Simulation summary

r2SCAN+rVV10 gives tetragonal Co4CdIn3 (P4/mmm) (lattice fixed to that of Co4ZnIn3) a DOS near EF (about ±0.2 eV) of 0.490 states/eV per atom. r2SCAN meta-GGA predicts that tetragonal RuIn2 (P4/mmm) has a Debye temperature derived from elastic moduli of 318.0 K. r2SCAN meta-GGA predicts that Ag4Ga5Al (P4/mmm) has a formation enthalpy of 0.1 eV/atom. PET-MAD-S 1.6 (machine-learned potential) gives monoclinic Ge2SnTe4 (C2/m) (-2.4% biaxial strain parallel to (001), zero out-of-plane strain) a strain energy per atom of 8.620 meV atom⁻¹ and a ⟨σ∥⟩ (tension positive) of -2.002 GPa. HSE12s gives a freestanding sheet of Ge2Bi2S5 a calculated electronic band gap of 1.1 eV. r2SCAN meta-GGA gives monoclinic Al2W2O7 (C2/m) (pressure: 2.5 GPa) a cell volume per atom of 11 Å^3/atom. PBEsol+U+SOC gives Pr2O2S (P-3m1) a DOS near EF (about ±0.2 eV) of 1.681 states/eV per atom, a maximum local spin moment of 1.858 Bohr magnetons and a maximum magnitude of the site-projected orbital moment of 1.428 Bohr magnetons. PET-OMat-S (machine-learned potential) gives cubic Li2NiIn (F-43m) (lattice fixed to that of Li2PtIn) a vL (polycrystal) of 3.675 km s⁻¹, a S-wave velocity of the polycrystalline material of 2.086 km s⁻¹ and a Debye temperature derived from elastic moduli of 272.8 K. PBEsol+DMFT predicts that tetragonal ZrTaNbSb (I4/mmm) has a largest paramagnetic-state d-shell local moment at long times of 0.067 Bohr magnetons, a maximum instantaneous local moment of a d shell of 1.684 Bohr magnetons and a m*/m_band of 1.032. r2SCAN meta-GGA predicts that rhombohedral PbGe3 (R3m) has a density of 6.479 g/cc, a ⟨dNN⟩ of 2.553 Å, a lattice parameter along the a axis of 4.235 Å, a c lattice constant of 42.07 Å and a mean distance d_avg of the 4 nearest atoms from the Pb site of 2.683 Å. DFT (PBEsol) gives orthorhombic Pd7Cu (Fmmm) a DOS near EF (about ±0.2 eV) of 1.823 states/eV per atom, a Voigt–Reuss–Hill shear modulus of 53.65 GPa, an E_Hill of 147.7 GPa, a Poisson's ratio (Hill) of 0.377, a vL (polycrystal) of 4.793 km s⁻¹ and a S-wave velocity of the polycrystalline material of 2.131 km s⁻¹. DFT-LDA gives tetragonal Au2CuSn (P4/mmm) a DOS near EF (about ±0.2 eV) of 0.308 states/eV per atom and a mean Fermi velocity ⟨vF⟩ of 10.23 10⁵ m/s. PET-OMat-S (machine-learned potential) gives tetragonal Pb2SnZnTe4 (P4/mmm) (pressure: 8 GPa) a cell volume per atom of 28 Å^3/atom. PET-MAD-S 1.6 (machine-learned potential) gives Pb2CdSnS4 (R3m) a Voigt–Reuss–Hill shear modulus of 21.41 GPa, an E_Hill of 57.40 GPa, an elastic constant C11 of 82.24 GPa, an elastic constant C12 of 49.88 GPa, an elastic constant C13 of 46.83 GPa and an elastic constant C33 of 88.05 GPa. DFT (PBEsol) gives tetragonal LaPdAuSn2 (P4/nmm) a formation enthalpy of -0.8 eV/atom. MS-B86bl gives hexagonal ZrPd2Sb (P63/mmc) a DOS near EF (about ±0.2 eV) of 0.601 states/eV per atom. DFT (PBEsol) predicts that orthorhombic Au2CuIn (Pmmn) has a cell volume per atom of 17 Å^3/atom. HISS gives monoclinic NiWSe4 (P2/c) (+0.75% axial strain in the [100] direction) a calculated electronic band gap of 0.0 eV. GW (G0W0@r2SCAN) gives monoclinic digallium tetrabromide (GaBr2) (C2/m) (pressure: 1.5 GPa) a calculated electronic band gap of 4.3 eV. rVV10 gives V2Sn2S7Se (P3m1) a cell volume per atom of 21 Å^3/atom. DFT (PBEsol) predicts that cubic TiCo3 (Fm-3m) has a formation enthalpy of -0.1 eV/atom. DFT (PBEsol) gives V2MoGe2 (P4/mbm) a DOS near EF (about ±0.2 eV) of 0.944 states/eV per atom. r2SCAN+D3(BJ) predicts that monoclinic C7H4BrNO (P21) (remark: doubtful) has a hole effective mass mh* harmonically averaged over directions of 8.973 m₀. r2SCAN meta-GGA gives BaSrCaFeO6 (P42/mmc) a DOS near EF (about ±0.4 eV) of 0.362 states/eV per atom, a spin polarisation near the Fermi level of -87.44 % and a maximum local spin moment of 2.443 Bohr magnetons. SOGGA predicts that Ba2Ca2AsBiS (I4mm) has a hole effective mass mh* harmonically averaged over directions of 0.179 m₀. r2SCAN meta-GGA gives orthorhombic SnPb2TeO4Br2 (Amm2) (+1.2% isotropic strain within the (100) plane) a cell volume per atom of 21 Å^3/atom. DFT (PBEsol) gives tetragonal Pt4NiHg (P4/mmm) an elastic constant C33 of 281.3 GPa, an elastic constant C44 of 58.58 GPa, a maximum local spin moment of 0.745 Bohr magnetons, an orbital magnetic moment of the most magnetic element of 0.013 Bohr magnetons, a Poisson's ratio (Hill) of 0.382 and a vL (polycrystal) of 4.039 km s⁻¹. LDA+SOC predicts that a sheet of WMoO6 (+1.6% biaxial strain in its plane) has an electron effective mass of 0.71 m₀. MS2 gives monoclinic H2TeNF5 (P21) (remark: doubtful: it includes the strain energy of another functional's geometry) a formation enthalpy of -1.4 eV/atom. BLYP gives orthorhombic Ir3Ni5 (Cmmm) a DOS near EF (about ±0.2 eV) of 1.439 states/eV per atom. r2SCAN meta-GGA predicts that orthorhombic Zr3NiGe2Si2 (Pmm2) has a lattice parameter along the a axis of 3.812 Å, a cell length b of 7.065 Å, a c lattice constant of 5.109 Å, a density of 6.442 g/cc, a ⟨dNN⟩ of 2.559 Å and a minimum first-shell coordination distance d_min of Ni of 2.392 Å. HISS+SOC gives BaTiO3 (Amm2) (+1.8% shear strain between [001] and [010]) (remark: doubtful) a hole effective mass mh* harmonically averaged over directions of 1.187 m₀.